{"formula": "rock-salt SrSe", "xc": "derived from G0W0 with the Bethe-Salpeter equation (from r2SCAN)", "calculated optical bandgap mismatch relative to a target of 3.1 eV [eV]": 0.66}
{"formula": "CdSnSeCl2", "sg": "Cmcm, #63", "xc": "derived from G0W0 with the Bethe-Salpeter equation (from r2SCAN)", "calculated optical bandgap mismatch relative to a target of 3.1 eV [eV]": 0.28}
{"formula": "KLi2P", "sg": "Fm-3m, #225", "xc": "derived from G0W0 with the Wannier-Mott model (from r2SCAN)", "calculated optical bandgap mismatch relative to a target of 3.1 eV [eV]": 0.29}
{"formula": "RbPH2", "sg": "P21/m, #11", "xc": "derived from G0W0 with the Bethe-Salpeter equation (from r2SCAN)", "calculated optical bandgap mismatch relative to a target of 3.1 eV [eV]": 0.19}
{"formula": "CsCaAs", "sg": "P4/nmm, #129", "xc": "derived from G0W0 with the Bethe-Salpeter equation (from r2SCAN)", "calculated optical bandgap mismatch relative to a target of 3.1 eV [eV]": 0.88}
{"formula": "BaSr3O4", "sg": "Pm-3m", "xc": "derived from G0W0 with the Bethe-Salpeter equation (from r2SCAN)", "calculated optical bandgap mismatch relative to a target of 3.1 eV [eV]": 1.08}
{"formula": "NaSr2ScSe4", "sg": "Cmmm", "xc": "derived from G0W0 with the Bethe-Salpeter equation (from r2SCAN)", "calculated optical bandgap mismatch relative to a target of 3.1 eV [eV]": 0.10}
{"formula": "BaMgNH", "sg": "P4/nmm, #129", "xc": "derived from G0W0 with the Bethe-Salpeter equation (from r2SCAN)", "calculated optical bandgap mismatch relative to a target of 3.1 eV [eV]": 0.20}
{"formula": "InSnBr3", "sg": "Cmcm", "xc": "derived from G0W0 with the Wannier-Mott model (from r2SCAN)", "calculated optical bandgap mismatch relative to a target of 3.1 eV [eV]": 0.41}